DFT (PBEsol) predicts that chromium replacing niobium at the pure screw (1/2)⟨111⟩ dislocation in Nb (Im-3m) (1/2⟨111⟩ dislocation, line along ⟨111⟩, one defect every 8.5 Å along the dislocation) has a Cr nearest-neighbour distance in bulk of 2.75 Å and a Löwdin charge of Cr in the bulk of 0.34 e.